Computed values

rhombohedral Ta5CN4 in R-3m, #166 | rSCAN | density of states within about 0.2 eV of the Fermi level 0.340 states/eV per atom
In4AsSb3 in Pc | r²SCAN | density 5.574 g/cm³ | mean distance to the nearest neighbour 2.742 Å | lattice constant a 7.891 Å | lattice constant b 9.133 Å | lattice constant c 7.881 Å | β of the conventional cell 109.3 °
tetragonal cobalt platinum palladium silicide CoPtPdSi3 in P4mm, #99 | GGA-PBEsol | density 9.566 g/cm³ | mean distance to the nearest neighbour 2.521 Å | lattice constant a 2.908 Å | lattice constant c 9.129 Å | mean distance from the Co site to its 8 nearest neighbours 2.422 Å
orthorhombic strontium bismuth sulfide Sr2Bi2S7 in Imma, #74, at 8 GPa | r²SCAN (remark: doubtful: two programs disagree under PBEsol) | lattice constant c 10.26 Å | shortest distance from S to its first shell of neighbours 2.349 Å | longest distance from S to its first shell of neighbours 2.978 Å